Simulation summary

## B2 ZrRu
LDA results
N(E) within ~0.2 eV of EF: 0.313 states/eV per atom

## RbKCl2 (No. 123), -0.8% uniaxial strain along [001]
PBE results
theoretical band-gap energy: 4.76 eV

## Y2Re2AlSb (No. 38)
PBEsol results
N(E) within ~0.2 eV of EF: 0.705 states/eV per atom

## MgZn (No. 187)
PBEsol results
N(E) within ~0.2 eV of EF: 0.296 states/eV per atom
average Fermi velocity: 10.84 10⁵ m/s

## PtTl4 (No. 229)
PBEsol results
volume: 28.1 A^3/atom

## TiVI6 (No. 162)
LDA (VWN) results
N(E) within ~0.2 eV of EF: 0.761 states/eV per atom
spin polarization near EF: 67.14 %
maximum local spin moment: 2.055 Bohr magnetons

## In5GaP3As3 (Cm)
PET-MAD-S 1.6 (machine-learned potential) results
remark: without LO-TO splitting
maximum zone-center phonon frequency (no LO-TO splitting): 330 cm^-1

## hcp La (P63/mmc)
PBEsol results
minimum optical phonon frequency ω_min at the Γ point (imaginary modes negative): 34.09 cm^-1